Calculated properties

a shorted capacitor of wurtzite AlN (0001) between IrAl(110) electrodes, 8 cation planes thick, CsCl-type IrAl strained to fit the film, abrupt single-domain model, polarized from bottom to top, with one N moved from the film's outermost layer into the electrode at the bottom interface, one per 83 Å², neutral cell
functional: r²SCAN+rVV10
remark: not checked against measurements; the electrode is strained by up to 5.8%; an electrode reconstructed
minimum vacancy–nitrogen separation after structural relaxation: 2.85 Å
minimum vacancy–iridium separation after structural relaxation: 1.38 Å
minimum vacancy–aluminum separation after structural relaxation: 1.75 Å
distance from the moved N to the nearest Ir (after relaxation): 2.12 Å
distance from the moved N to the nearest Al (after relaxation): 1.82 Å